[PBEsol] delafossite PdCoO2 in R-3m, (11-20) surface, 7.0 Å film: surface formation energy = 1.70 J m⁻²
[WC] Cd2Zn3Se5 in R3m, (11-20) surface, 8.2 Å film (remark: doubtful: it includes the strain energy of another functional's geometry): surface formation energy = 0.38 J m⁻²
[PBEsol] monoclinic Ba₃Ag₂Zn₄ in C2/m, No. 12, (110) face, 8.6 Å film: surface formation energy = 0.70 J m⁻²
[HSE06] orthorhombic Ni₆Cu₅Al in Immm, No. 71, (001) face, 16.0 Å film (remark: doubtful: it includes the strain energy of another functional's geometry): surface formation energy = 1.82 J m⁻²
[PBEsol] Y6In5Ga in Cmmm, (010) surface, 15.6 Å film: surface formation energy = 1.02 J m⁻²
[TM] orthorhombic YWN₃ in Ama2, No. 40, (100) face, 3.7 Å film (remark: doubtful: it includes the strain energy of another functional's geometry): surface formation energy = 1.34 J m⁻²
[BEEF-vdW] tetragonal In₄GaAsSb₄ in I-4m2, No. 119, (100) face, 9.0 Å film (remark: doubtful: it includes the strain energy of another functional's geometry): surface formation energy = 0.40 J m⁻²
[r2SCAN+D3(BJ)] tetragonal Y₂ZrAs₃ in I4/mmm, No. 139, (110) face, 5.6 Å film (remark: doubtful: it includes the strain energy of another functional's geometry): surface formation energy = 0.92 J m⁻²
[LDA] orthorhombic RbAuSe in Cmcm, No. 63, (100) face, 6.8 Å film (remark: doubtful: it includes the strain energy of another functional's geometry): surface formation energy = 0.29 J m⁻²
[EAM (force field)] tetragonal WMo₆ in I4/mmm, No. 139, (001) face, 11.0 Å film: surface formation energy = 2.48 J m⁻²
[PBEsol] Ba2AgIn2 in C2/m, (010) surface, 10.4 Å film: surface formation energy = 0.64 J m⁻²
[PBEsol] monoclinic Co₃PtNi₂ in C2/m, No. 12, (110) face, 9.7 Å film: surface formation energy = 2.73 J m⁻²
[PET-OMat-S (machine-learned potential)] CeAgPb in P63mc, (10-10) surface, 4.2 Å film: surface formation energy = 0.20 J m⁻²
[HSE06] TaNb9 in P4/mmm, (101) surface, 6.4 Å film (remark: doubtful: it includes the strain energy of another functional's geometry): surface formation energy = 2.61 J m⁻²
[r2SCAN] monoclinic Y₃Sc₂ in C2/c, No. 15, (001) face, 8.3 Å film: surface formation energy = 1.27 J m⁻²
[SG4] cubic NiAlGe in F-43m, No. 216, (110) face, 5.9 Å film (remark: doubtful: it includes the strain energy of another functional's geometry): surface formation energy = 1.61 J m⁻²
[optB88-vdW] monoclinic Au₃Ag₂In in P2/m, No. 10, (001) face, 6.4 Å film (remark: doubtful: it includes the strain energy of another functional's geometry): surface formation energy = 0.80 J m⁻²
[r2SCAN+SOC] SrScIn in P4/nmm, (100) surface, 12.3 Å film: surface formation energy = 0.93 J m⁻²
[HSEsol] tetragonal WZnAl₂ in I-4m2, No. 119, (100) face, 7.4 Å film (remark: doubtful: it includes the strain energy of another functional's geometry): surface formation energy = 2.58 J m⁻²
[PET-OMat-S (machine-learned potential)] tetragonal FeCoNi₃ in I4mm, No. 107, (100) face, 4.9 Å film: surface formation energy = 2.43 J m⁻²
[WC] cubic TiRuRhAl in F-43m, No. 216, (110) face, 6.4 Å film (remark: doubtful: it includes the strain energy of another functional's geometry): surface formation energy = 2.57 J m⁻²
[LDA] tetragonal PbSnSe₂ in P4/nmm, No. 129, (100) face, 8.5 Å film (remark: doubtful: it includes the strain energy of another functional's geometry): surface formation energy = 0.40 J m⁻²
[LDA] GaAlN2 in Pca21, (100) surface, 8.2 Å film (remark: doubtful: it includes the strain energy of another functional's geometry): surface formation energy = 2.13 J m⁻²
[r2SCAN+rVV10+SOC] Pb2CdSn2S5 in R-3m, (11-20) surface, 6.1 Å film (remark: doubtful: it includes the strain energy of another functional's geometry): surface formation energy = 0.55 J m⁻²